First-principles data

[HSE06 on r2SCAN geometries] amorphous InGaZnO4, O atom (bonded to 1 In, 1 Ga and 1 Zn; to 1 In, 2 Ga and 1 Zn without the defect; 1.81 Å from the defect) at interstitial H (charge +1; as a hydroxyl; nearest metals Zn at 2.2 Å, Zn at 2.4 Å, In at 2.5 Å, Ga at 2.7 Å and Ga at 2.8 Å) (remark: such values missed their lab check; a learned potential made the glass): NQCC C_Q for ¹⁷O = 4.26 MHz